Compound & Method & Valence offset (film less substrate) [eV] & Conduction offset (film less substrate) [eV] \\
\hline
stannite Ag$_{2}$ZnSnS$_{4}$(001)/orthorhombic LaScO$_{3}$(100) heterojunction & r2SCAN+rVV10 with HSE06 band edges & 1.94 & -2.57 \\